Calculated properties

PBE run on Se8 Sn3 Zr1, two-dimensional (2D) nanosheet finished: mean distance to the nearest neighbour = 2.728 Å, height between the outermost atoms = 3.211 Å, lattice constant a = 7.706 Å, mean distance from Sn to its 6 nearest neighbours = 2.745 Å
WC run on Ba2GeSi in Amm2, (010) surface, 10.0 Å film (remark: doubtful: it includes the strain energy of another functional's geometry) finished: surface energy = 0.82 J/m2
PBEsol run on ScTaO4 in I-4m2, Cl substituting for O (next to 1 Sc and 2 Ta), 1 in 20 finished: lattice constant c = 10.05 Å, mean distance from the doped site to its 3 nearest neighbours = 2.498 Å, change in volume per atom = 2.780 %
PET-OMAD-S (machine-learned potential) run on rhombohedral ordered Sn₀.₅Ge₀.₅ in R3̄m finished: energy of formation = 0.10 eV/atom
PBEsol run on hexagonal Ca4 Sb2 Se1 in P6̄m2, Sn dopant on a Sb site, 25% Sn-doped finished: net spin moment of the cell = 1 μB, largest spin moment on one atom = 0.123 μB
PBE run on NbPt2Si3 in Pmc21, Zn substituting for Si (next to 1 Nb, 5 Pt and 2 Si), 1 in 12 (remark: doubtful: it includes the strain energy of another functional's geometry) finished: substitution energy = 1.11 eV
r²SCAN run on orthorhombic Al1 As2 B1 in I2₁2₁2₁, neutral vacancy on the As sublattice (site 3 of 3), 32-atom supercell, elemental reference states finished: defect formation energy = 3.10 eV
HSEsol run on Bi1 Sb3 Te6, two-dimensional (2D) nanosheet finished: electron affinity = 4.44 eV
PBEsol run on monoclinic ordered YGa₀.₅Al₀.₅N₂ in Cm, (0 1 0) surface, slab thickness = 8.7 Å finished: calculated band gap = 1.44 eV
LDA run on H1 Si3, two-dimensional (2D) nanosheet finished: lattice constant a = 3.812 Å, height between the outermost atoms = 10.03 Å
r2SCAN+D3(BJ) run on trigonal Mo1 S2 Se2 Ti1 in P3m1, neutral vacancy on the Se sublattice (next to 3 Mo), simulation box of 24 atoms finished: mean outward shift of the defect site's first shell of neighbours = -0.026 Å, largest shift of a host atom = 0.044 Å
PBE run on monoclinic Si4 Ti1 V1 in P2₁/m finished: energy of formation = -0.41 eV/atom
PBE run on tetragonal ordered PbS₀.₅Se₀.₅ in P4/nmm, (1 0 0) surface, slab thickness = 8.6 Å finished: ionization energy = 4.52 eV
PBE run on TaRu2Al in P4/mmm, (110) surface, 4.4 Å film finished: density of states within about 0.2 eV of the Fermi level = 0.927 states/eV per atom
LDA run on Nb3Mo4 in C2/m, (001) surface, 21.3 Å film finished: density of states within about 0.2 eV of the Fermi level = 0.731 states/eV per atom
optB88-vdW run on 3R-niobium disulphide, two-dimensional (2D) nanosheet, 1-layer slab finished: work function = 6.32 eV